Calculated properties

Formula, Symmetry, Case, Method, Remark, Substitution energy [eV]
Mg2C3, C2/m, "B substituting for C (5-fold site), 1 in 36", DFT (PBEsol), -, 1.2
Ta5As2P3, P-6m2, "Al substituting for As, 1 in 6", DFT (PBEsol), -, 2.6
Mg5Sc3, "Cmmm, no. 65", "Nb_Sc center (14-fold site), substituted fraction x = 1/12", hybrid DFT (HSE06), -, 1.4
Ru5NiAl6, P4/mmm, "Fe substituting for Ru (site 3 of 3), 1 in 20", DFT (LDA), doubtful: it includes the strain energy of another functional's geometry, 0.8
Cd7Se6Te, "R3m, no. 160", "Ag_Cd center (site 5 of 7), substituted fraction x = 1/21", r2SCAN+D3(BJ)-ATM, doubtful: it includes the strain energy of another functional's geometry, 2.0
SrCa7, "Fm-3m, no. 225", "Na_Sr center, substituted fraction x = 1/4", MACE-MPA-0 (machine-learned potential), -, 0.1
wurtzite GaP, P63mc, "Rh substituting for Ga, 1 in 18", hybrid DFT (HSE06), doubtful: it includes the strain energy of another functional's geometry, 1.9
AlB2-type ZrB2, P6/mmm, "Au substituting for Zr, 1 in 8", BLYP, doubtful: it includes the strain energy of another functional's geometry, 5.9
MgAl2, "Fddd, no. 70", "Zn_Al center (next to 8 Al and 4 Mg), substituted fraction x = 1/16", DFT (PBEsol), -, 0.0
Ca2La2Ir, P2/m, "Rh substituting for Ir, 1 in 6", MACE-MPA-0 (machine-learned potential), -, 0.1
LaSc2In3, P4/mmm, "Ta substituting for Sc, 1 in 8", DFT (PBEsol), -, 2.2
Tl3SCl, "C2/m, no. 12", "Pb_Tl center (next to 3 S), substituted fraction x = 1/18", r2SCAN+rVV10+SOC, -, 0.2
ScZr3O, "Pm-3m, no. 221", "Bi_Sc center, substituted fraction x = 1/8", DFT (r2SCAN), doubtful, 0.1
LaNi2Al5, Immm, "Zn substituting for Ni, 1 in 8", hybrid DFT (HSE06), -, 1.6
Hf3Zr2Se6Te4, P3m1, "V substituting for Zr (site 1 of 2), 1 in 6", PET-OMat-S (machine-learned potential), doubtful: it includes the strain energy of another functional's geometry, 2.1
Y5Ge3C, "P63/mcm, no. 193", "As_Ge center, substituted fraction x = 1/12", DFT (LDA), doubtful: it includes the strain energy of another functional's geometry, -1.3
bcc Au, -, "Ca_Au center, substituted fraction x = 1/32", DFT (PBEsol), -, -1.9
tetragonal Pt3Al, "P4/mbm, no. 127", "Ag_Al center, substituted fraction x = 1/8", r2SCAN+SOC, doubtful: it includes the strain energy of another functional's geometry, 3.4
D022 HfGa3, "I4/mmm, no. 139", "Sn_Ga center (site 2 of 2), substituted fraction x = 1/27", TM, doubtful: it includes the strain energy of another functional's geometry, 0.1
TiCr2, Fd-3m, "Sb substituting for Cr, 1 in 16", r2SCAN+rVV10, -, -0.1
Cr23C6, "Fm-3m, no. 225", "Ca_Cr center (12-fold site), substituted fraction x = 1/23", revTPSS, doubtful: it includes the strain energy of another functional's geometry, 2.8
SrBi2ZrO6, "R3, no. 146", "Sb_Bi center (site 2 of 2), substituted fraction x = 1/8", r2SCAN+D3(BJ)-ATM, -, -0.2
CaNi2Zn3, "P6/mmm, no. 191", "Cu_Ni center, substituted fraction x = 1/12", DFT (PBEsol), -, 0.4
CrFe4Ir, F-43m, "Co substituting for Ir, 1 in 4", MACE-MPA-0 (machine-learned potential), -, 0.9
TiRhCo2, P4/mmm, "Ir substituting for Rh, 1 in 8", r2SCAN+rVV10, "doubtful: a missing or small moment may come from starting with too little spin, or none", -0.3
YLuO3, "Cm, no. 8", "Ti_Lu center (site 2 of 3), substituted fraction x = 1/6", PET-OMat-S (machine-learned potential), -, 2.6
infinite-layer SrCuO2, "P4/mmm, no. 123", "Mo_Sr center, substituted fraction x = 1/8", DFT (PBEsol), doubtful, 2.7
Co2Al2Si, "P-3m1, no. 164", "In_Al center, substituted fraction x = 1/12", optB86b-vdW, doubtful: it includes the strain energy of another functional's geometry, 1.3
ZrSnS3Se, P1, "In substituting for Sn (5-fold site), 1 in 4", r2SCAN+rVV10, -, 0.3
Mg2Pb5S4Se3, "Cm, no. 8", "P_Se center (site 2 of 3), substituted fraction x = 1/9", DFT (PBEsol), -, 1.9
TiRhAs, P31m, "Mg substituting for Ti, 1 in 9", hybrid DFT (HSE06), -, 1.1
LaZnSbS, "R-3m, no. 166", "P_Sb center, substituted fraction x = 1/8", WC, doubtful: it includes the strain energy of another functional's geometry, -0.2